{"formula": "bixbyite Y2O3", "case": "O_i, spin magnetic moments of 1 and 0 μB in charge states +1 and 0, respectively", "xc": "DD-r2SCAN", "(+/0) donor level above the valence band [eV]": 1.43, "(+/0) donor level below the conduction band [eV]": 5.39}
{"formula": "Si2CN4", "sg": "Aea2", "case": "Fe on Si's site", "xc": "DD-RSH-CAM", "remark": "this method missed its lab check", "lowest stable charge state [e]": -2}
{"formula": "CoAl", "sg": "Pm-3m", "case": "one Br atom captured by the Co monovacancy, Br adjacent to 8 Al and 6 Co, including the cost of creating the vacancy, HBr as Br source with H2 as by-product, elemental reservoir for the removed Co", "xc": "r2SCAN+rVV10 on rescaled r2SCAN geometries", "remark": "not checked against measurements; run without spin, though r2SCAN would give the crystal moments", "solution energy without ZPE correction [eV]": 6.50, "ΔE_sol (with r2SCAN ZPE correction) [eV]": 6.50}
{"formula": "amorphous indium-gallium oxide (2:1 In:Ga)", "case": "O atom (bonded to 4 In; 3.34 Å from the defect) at interstitial H (charge +1; as a hydroxyl; nearest metals In at 2.5 Å, Ga at 2.6 Å, In at 2.6 Å, Ga at 2.8 Å and In at 2.8 Å)", "xc": "r2SCAN meta-GGA", "remark": "such values missed their lab check; a learned potential made the glass", "¹⁷O QCC (C_Q) [MHz]": 2.72, "ηQ": 0.18}
{"formula": "gaseous TeCl4", "case": "name: tellurium tetrachloride", "xc": "G0W0@ωB97X-D3(BJ)//ωB97X-D3(BJ)", "remark": "not checked against measurements", "negative of the energy of occupied level 8 relative to vacuum, counted from the highest, degenerate levels grouped [eV]": 15.6, "negative of the energy of occupied level 9 relative to vacuum, counted from the highest, degenerate levels grouped [eV]": 20.8, "negative of the energy of occupied level 10 relative to vacuum, counted from the highest, degenerate levels grouped [eV]": 24.7, "negative of the energy of occupied level 11 relative to vacuum, counted from the highest, degenerate levels grouped [eV]": 26.2, "negative of the energy of occupied level 12 relative to vacuum, counted from the highest, degenerate levels grouped [eV]": 27.6}
{"formula": "Ru2Al3", "sg": "I4/mmm", "case": "substrate-free layer, 0.36 nm thick, parallel to the (101) plane, 6-layer slab, Al-terminated on both sides, outermost Al–Al interlayer spacing 0.58 Å before relaxation, transport along [010] at 300 K, projected onto atomic spheres", "xc": "r2SCAN meta-GGA", "remark": "partly reconstructed from the ideal cut", "proportion of the total ballistic conductance G_bal in atomic plane 1 from the top (a plane of aluminum) [%]": 3.8, "proportion of the total ballistic conductance G_bal in atomic plane 2 from the top (a plane of aluminum) [%]": 4.4, "proportion of the total ballistic conductance G_bal in atomic plane 3 from the top (a plane of ruthenium) [%]": 41.9}
{"formula": "bare TiN (100) substrate", "case": "C atom (in C2H6N; bonded to 3 H and N; one of 2 alike) of the adsorbed product of the step Hf(NMe2)4 → Hf(NMe2)3* + NMe2*, at a coverage of 0.86/nm²", "xc": "RPBE ΔSCF on r2SCAN+rVV10 geometries", "remark": "not checked against measurements; the program warned about the relaxation's electronic state; the product may have lower forms; the hole is probably overscreened in this small cell", "core-level C 1s binding-energy shift (relative to C bonded to 3 H and N in gaseous Hf(NMe2)4, a mean over 8 such atoms, after adding the adsorbate-free surface's work function) [eV]": -2.11}
{"formula": "β-ZrF4(100) with one added ZrF4 unit", "case": "ligand transfer F* + TiCl4 → Cl* + TiFCl3, which hands Cl to the added Zr atom (originally bonded to 6 F; already with 2 Cl in place of as many F), 1.54 nm² cell", "xc": "ωB97M-V//r2SCAN+rVV10", "remark": "not checked against measurements", "adsorption energy of the reactant in the initial state, negative when bound [eV]": -0.96, "reaction energy with products still adsorbed, relative to the separated reactants [eV]": -0.31}
{"formula": "H loss from cyclic CH(CH2CH3)CH2CH2CH2CH2* to cyclic C(CH2CH3)CH2CH2CH2CH2* and adsorbed H on Al-terminated Ni2Al3(10-11)", "xc": "rev-vdW-DF2", "stretched C-H bond length in the TS geometry (bond breaking) [Å]": 1.69, "modulus of the imaginary harmonic frequency of the transition structure on a rigid slab [cm-1]": 1157, "net Bader charge of the adsorbate at the transition state [e]": -0.97, "ZPE(TS) − ZPE(reactant state) [eV]": -0.21}
{"formula": "amorphous In2O3 (a-In2O3)", "case": "nearest metal to an H on metal at interstitial H (charge -1)", "xc": "HSE06 on r2SCAN geometries", "remark": "such values missed their lab check, which had only other elements; a learned potential made the glass; some sites aren't minima in HSE06; some sites include a lasting rearrangement of the glass; most sites probably have a lower form", "mean absolute value of C_Q(In-115) over the 3 sites bonded to 6 O plus 1 H [MHz]": 197}
{"formula": "elementary step WO2F2* → WO2F* + F* on the Si termination of tetragonal WSi2(112) at 4.8 nm⁻² O precoverage", "case": "cell cross-section 1.24 nm^2", "xc": "RPBE//rev-vdW-DF2", "remark": "the barrier may be too high, as the path starts above the reactants' lowest state; the saddle has no imaginary mode on a rigid slab; the surface itself rearranges", "transition-state energy relative to that on the clean surface, both referenced to the gas phase [eV]": 0.04}
{"formula": "a-InGaZnO (In:Ga:Zn = 1:2:1)", "case": "O atom (neighbours Ga at 1.81 Å (which has 5 O), Zn at 1.93 Å (4 O), In at 2.15 Å (5 O); 2.72 Å from the defect) at an O vacancy holding two H (charge 0; as two H on metals; the missing O was bonded to 2 In, 1 Ga and 1 Zn; nearest metals Zn at 2.1 Å, In at 2.2 Å, Ga at 2.3 Å, In at 2.4 Å and In at 3.3 Å)", "xc": "r2SCAN ΔSCF", "remark": "not checked against measurements; a learned potential made the glass", "O 1s core-level binding energy shift relative to the O average in the defect-free film [eV]": -0.59}
{"formula": "VN", "sg": "P-6m2", "case": "vacancy-mediated Ag diffusion, replacing nitrogen, with a nitrogen-site vacancy as its partner", "xc": "optB86b-vdW on r2SCAN geometries", "remark": "not checked against measurements; the host rearranges differently round the pair and the lone vacancy", "solute–vacancy binding energy (positive = attractive) [eV]": 0.98}
{"formula": "amorphous indium-zinc oxide (2:1 In:Zn)", "case": "O atom (neighbours In at 2.09 Å (which has 4 O), In at 2.17 Å (6 O), In at 2.24 Å (6 O), In at 2.31 Å (6 O)), pristine structure from quench run 1, 1 eV line broadening, absolute energy scale set by the measured peak of ZnO", "xc": "LAK with a full core hole on r2SCAN geometries", "remark": "such values missed their lab check; a learned potential made the glass", "oxygen K-edge XAS onset (0.25 Mb cross-section threshold) [eV]": 531.40, "centroid energy of the O K-edge absorption spectrum between 528 and 548 eV [eV]": 538.16, "O K-edge XANES peak energy (peak 1 of 2) [eV]": 533.3, "O K-edge XAS peak position (peak 2 of 2) [eV]": 537.7}
{"formula": "gaseous HfCl(NH3)", "case": "name: amminechlorohafnium", "xc": "binary-encounter-Bethe (BEB) theory on G0W0 levels//ωB97X-D3(BJ)", "remark": "not checked against measurements", "total ionisation cross section σ_ion for 8 eV electrons [Å²]": 1.82, "total ionisation cross section σ_ion for 10 eV electrons [Å²]": 3.37, "total ionisation cross section σ_ion for 12 eV electrons [Å²]": 4.84, "total ionisation cross section σ_ion for 15 eV electrons [Å²]": 7.12, "total ionisation cross section σ_ion for 20 eV electrons [Å²]": 9.90, "total ionisation cross section σ_ion for 30 eV electrons [Å²]": 13.0}
{"formula": "amorphous In-Ga-Zn oxide (In:Ga:Zn = 4:1:1)", "case": "Zn atom (bonded to 4 O; 3.16 Å from the defect) at interstitial H (charge -1; as a hydroxyl; nearest metals In at 2.6 Å, In at 2.7 Å, In at 2.8 Å, Zn at 3.2 Å and In at 3.2 Å)", "xc": "r2SCAN meta-GGA", "remark": "such values missed their lab check; a learned potential made the glass; it may ionize in a larger cell; metals trap two of the electrons, and in HSE06 such forms are almost never as stable as charge +1", "⁶⁷Zn quadrupolar coupling constant C_Q [MHz]": 16.6, "ηQ": 0.68}
{"formula": "the aqueous cleavage of the Ge-O bond of Ge(OGeH3)2(OH)-OGeH3 (a cluster model of GeO2) by H2O2 (keeping its O-O bond)", "case": "3 further explicit waters, etchant at 1 mol/L, associative path", "xc": "LC-ωPBE-D3(BJ)/SMD//B3LYP-D4", "remark": "this method missed its lab check", "ΔG of the reactant complex vs. separated reactants (25 °C) [kJ mol⁻¹]": 19.5, "free-energy difference at 25 °C (first intermediate, an adduct, minus separated reactants) [kJ mol⁻¹]": 72.7, "free energy of intermediate 2 (an adduct) with respect to the isolated reactants at 25 °C [kJ mol⁻¹]": 48.1, "free energy of the third transition state (Ge-O bond breaking) with respect to the isolated reactants at 25 °C [kJ mol⁻¹]": 54.7, "Gibbs free energy of the product complex relative to the separated reactants at 25 °C [kJ mol⁻¹]": 41.3}
{"formula": "amorphous In-Zn oxide (In:Zn = 1:2)", "case": "O atom (neighbours Zn at 1.99 Å (which has 3 O), Zn at 2.01 Å (4 O), In at 2.14 Å (5 O), In at 2.19 Å (6 O); 3.48 Å from the defect) at an O vacancy (charge +2; the missing O was bonded to 2 In and 1 Zn; nearest metals In at 2.1 Å, Zn at 2.2 Å, In at 2.3 Å, Zn at 2.6 Å and Zn at 3.2 Å), 1 eV broadening, energy scale calibrated to ZnO's measured peak", "xc": "r2SCAN with a full core hole", "remark": "such values missed their lab check; a learned potential made the glass", "oxygen K-edge XAS onset (0.25 Mb cross-section threshold) [eV]": 531.40, "centroid energy of the O K-edge absorption spectrum between 528 and 548 eV [eV]": 538.47, "O K-edge XANES peak energy (peak 1 of 3) [eV]": 533.8, "O K-edge XAS peak position (peak 2 of 3) [eV]": 537.0, "O K-edge photoabsorption peak location (no. 3 of 3) [eV]": 540.4}
{"formula": "SiO2-capped Si0.75Ge0.25(110) pseudomorphically strained to silicon", "case": "added F atom (bonded to 1 Si at 1.60 Å; 0.5 Å into the amorphous SiO2 from the interface) at a Si dangling bond (backed by three Si, a centre of the Pb family) with added F (charge 0; 0.1 Å into the Si0.75Ge0.25 from the interface) in a stack", "xc": "PBEsol ΔSCF on HSE06 geometries", "remark": "atoms' shifts narrowly missed their lab check; one small model of the interface", "fluorine 1s core-electron binding energy (ref. Si0.75Ge0.25 VBM, single-line experimental calibration) [eV]": 685.16}
{"formula": "phosphorus ingress at the (110) face of niobium", "case": "1.6 P nm⁻², incorporation from the most stable surface site into the most stable subsurface site (2.15–4.3 Å deep)", "xc": "RPBE on rescaled rev-vdW-DF2 geometries", "remark": "not checked against measurements", "overall activation energy (no ZPE) [eV]": 3.43}
{"formula": "amorphous gallium-zinc oxide (1:5 Ga:Zn)", "case": "Zn atom (with a share of the trapped electrons; neighbours O at 1.96, 1.99 and 2.07 Å; nearest metal Zn at 2.43 Å; 3.03 Å from the defect) at interstitial H (charge -1; as a hydroxyl; nearest metals Zn at 2.2 Å, Zn at 2.4 Å, Zn at 2.4 Å, Zn at 2.4 Å and Zn at 2.8 Å)", "xc": "HSE06 on r2SCAN geometries", "remark": "such values missed their lab check; a learned potential made the glass; it may ionize in a larger cell; metals trap two of the electrons, and in HSE06 such forms are almost never as stable as charge +1; includes a lasting rearrangement of the glass", "⁶⁷Zn quadrupolar coupling constant C_Q [MHz]": -10.6, "ηQ": 0.76}
{"formula": "reaction Rh(hfac)(CO)2* + O* → Rh(hfac)(CO)* + CO2* on Rh(211) precovered with 5.6 O per nm²", "case": "1.78 nm² cell, hfac: hexafluoroacetylacetonate", "xc": "optB88-vdW//rev-vdW-DF2", "remark": "the same calculation in rev-vdW-DF2 missed its lab check on clean surfaces' barriers; the layer rearranges into a higher form than its reference, and a lower one may exist; the barrier may be too high, as the path starts above the reactants' lowest state; the barrier may be too low, as DFT didn't follow the whole path", "activation barrier from reactants adsorbed at infinite separation [eV]": 1.64}
{"formula": "theta-TaN", "sg": "P-6m2", "case": "Ni on Ta's site", "xc": "RPBE", "remark": "not checked against measurements", "lowest eigenvalue of the elastic dipole tensor (positive for lattice expansion) [eV]": -10.5, "median of the three elastic dipole tensor eigenvalues (positive when the crystal tends to expand) [eV]": -1.6, "maximum eigenvalue of the elastic dipole tensor Pij (positive = expansive) [eV]": -1.6}
{"formula": "the reaction SiHI3* → SiHI2* + I* on Ni-terminated δ-Ni2Si(100) (axes b < a < c) precovered with 2.9 PF3 per nm²", "case": "1.05 nm² cell", "xc": "r2SCAN+rVV10//rev-vdW-DF2", "remark": "the same calculation in rev-vdW-DF2 missed its lab check on clean surfaces' barriers; the layer rearranges into a higher form than its reference, and a lower one may exist; an adsorbate has partly split; an adsorbed state may be short-lived", "ETS − EIS, with the adsorbed reactant as initial state [eV]": 0.32}
{"formula": "GaN(10-10) with 1 ML NH2 atop surface Ga and 1 ML H atop surface N (one per site)", "case": "band of the antisymmetric N-H stretch of weakly hydrogen-bonded NH2 bonded to Ga (2 modes per cell) at the reacting site before the step N-H* + SiMe3(NMe2) → N-SiMe3* + HNMe2, supercell cross-section 1.0 nm²", "xc": "rev-vdW-DF2", "remark": "not checked against measurements", "per-cell infrared absorption intensity for light polarized normal to the surface [km/mol]": 0.1}
{"formula": "Ir", "sg": "Fm-3m", "case": "crystal surface cut parallel to the (5 5 -1) plane, stepped surface with (110) terraces, unreconstructed", "xc": "RPBE on rescaled PBEsol geometries", "remark": "not checked against measurements", "surface formation energy [J m-2]": 2.52}
{"formula": "ordered ZnSe0.25S0.75", "sg": "P-43m", "case": "Bi_Se, atomically ordered alloy", "xc": "r2SCAN meta-GGA", "remark": "this charge state isn't settled", "bismuth Bader net charge at a total defect charge of +5 [e]": 1.32, "bismuth Bader net charge at a total defect charge of +2 [e]": 0.22, "bismuth Bader net charge at a total defect charge of +1 [e]": -0.08, "bismuth Bader net charge at a total defect charge of 0 [e]": -0.35, "bismuth Bader net charge at a total defect charge of -1 [e]": -0.58}
{"formula": "gas-phase protolysis MoO2(acac)2 + CH3CH(CH3)OH → MoO2(CH3CH(CH3)O)(acac) + Hacac", "case": "Hacac: acetylacetone (enol), acac: acetylacetonate", "xc": "ωB97M-V//ωB97X-D3(BJ)", "remark": "this method missed its lab check on activation energies; the saddle lies below the separated products", "enthalpy barrier at 298 K with respect to the free reactants on the singlet potential energy surface [kJ mol⁻¹]": -18.4}
{"formula": "H3PO4-assisted Ge-Si hydrolysis step in aqueous etching of SiGe (modeled by the Ge(SiH3)2(OH)-SiH3 cluster)", "case": "3 additional explicit water molecules, 1 M etchant, direct pathway without adduct formation", "xc": "B3LYP-D4/C-PCM", "remark": "this method missed its lab check; ωB97M-V's barriers for Ge and SiGe are far above those from measured etch rates", "Gibbs free energy increase at 25 °C between the two points that define the ωB97M-V barrier [kJ mol⁻¹]": 161.6}
{"formula": "amorphous In-Ga oxide (In:Ga = 1:5)", "case": "O atom (bonded to 2 In and 1 Ga; 3.97 Å from the defect) at an O vacancy holding one H (charge -1; as H on metal; the missing O was bonded to 1 In and 2 Ga; nearest metals In at 1.9 Å, Ga at 2.0 Å, Ga at 2.8 Å, Ga at 3.5 Å and Ga at 3.6 Å)", "xc": "HSE06 on r2SCAN geometries", "remark": "such values missed their lab check; a learned potential made the glass; it may ionize in a larger cell; metals trap two of the electrons, and in HSE06 such forms are almost never as stable as charge +1", "¹⁷O QCC (C_Q) [MHz]": 5.82}
{"formula": "Si4O5N2 on (001) silicon", "case": "Si atom (bonded to 2 O at 1.64 to 1.69 Å and 2 N at 1.69 to 1.77 Å; bonded to the added N; 1.7 Å into the amorphous Si4O5N2 from the interface) at an O vacancy with added NH (charge 0; 0.2 Å into the amorphous Si4O5N2 from the interface) in a stack", "xc": "HSE06 ΔSCF", "remark": "atoms' shifts narrowly missed their lab check; one small model of the interface; the frozen core made Si's shifts 12% too large in test molecules", "Si 2p BE shift vs. the same atom without the defect [eV]": -0.44}
{"formula": "cubic diamond (C)", "case": "Al_C-Be_C associate, ground-state structure at each charge state q", "xc": "r2SCAN meta-GGA", "lowest principal elastic dipole moment at charge -1 and EF = Ev (positive sign: defect expands the lattice) [eV]": 7.0, "middle of the three eigenvalues of the elastic dipole P, charge state q = -1, Fermi level pinned at the VBM, P > 0 for expansion [eV]": 39.1, "largest eigenvalue of the defect force-dipole tensor at charge -1, with the Fermi level at the valence band edge (positive when the defect expands the lattice) [eV]": 39.1}